Simulation summary

Rh3Pt6ZnCd2 (#12)
functional: MACE-MPA-0 (machine-learned potential)
ΔEf: -0.19 eV atom⁻¹

Co4AlIn2Ge (#47), +4.5% equibiaxial strain in (001)
functional: GAM
volume: 14.6 Å³/atom

Hg4SSe3 (P-4m2)
functional: PBEsol
softest optical mode frequency at q = 0 (negative if unstable): 17.44 1/cm

Sr2H2BrI (#99)
functional: PBEsol+D3(BJ)
Debye temperature from elastic constants: 265.8 K